{"formula": "YSc5N6", "sg": "C2/m, no. 12", "case": "interstitial scandium, Δμ at the growth limit of lowest defect ΔH_f", "xc": "r2SCAN with HSE06 band edges", "remark": "further charges may be stable", "defect formation energy with E_F halfway between the VBM and CBM [eV]": 3.56}
{"formula": "GdNHBr", "sg": "P6_3mc, no. 186", "xc": "r2SCAN+rVV10", "298 K rms displacement ⟨u_c²⟩^(1/2) of bromine atoms [Å]": 0.098, "Br RMS displacement ⊥ c at 298 K [Å]": 0.108}
{"formula": "La6OsCl11", "sg": "C2/m, no. 12", "xc": "r2SCAN+rVV10", "effective hole mass along a direction tilted 3° from the c axis [m0]": 2.0, "effective mass of holes at 3° to the bc-plane normal [m0]": 26}
{"formula": "MnFe2Al3", "sg": "Pmmm, no. 47", "xc": "r2SCAN", "resistivity × MFP, worst axis [×10⁻¹⁶ Ω m²]": 25.0}